Simulation summary

Compound	System	Functional	Remark	Result
polar orthorhombic (Pca21) HfO2 with Y on 12.5% of the cation sites, Ge on 6.25% of the cation sites and compensating vacancies on 3.12% of the O sites	stress-free, one quasi-random Hf26Y4Ge2O62 cell, single domain, axis 1 the long one and 3 along the polarization as counted from fluorite	r²SCAN+rVV10	not checked against measurements	elastic stiffness coefficient c44 (Voigt notation) 63 GPa; elastic stiffness coefficient c55 (Voigt notation) 68 GPa; elastic stiffness coefficient c66 (Voigt notation) 100 GPa
gas-phase oxidative addition of H₂O to the iridium complex Ir(hfac)(CO), yielding IrH(hfac)(OH)(CO)	hfac: hexafluoroacetylacetonate	ωB97X-D3(BJ)	-	reaction entropy ΔS_r (298 K, 1 bar) -150.4 J/(mol K); ZPE correction to ΔH_rxn 5.5 kJ/mol